DFT results

[MACE-MPA-0 (machine-learned potential)] MnBi2Te4 (R-3m, No. 166), freestanding sheet, layer count 1 (remark: doubtful: it includes the strain energy of another functional's geometry): formation energy = -0.21 eV/atom
[SevenNet-l3i5 (machine-learned potential)] scrutinyite (PbO2), neutral O(i), Pb-rich limit, 24-atom supercell: formation energy = 2.74 eV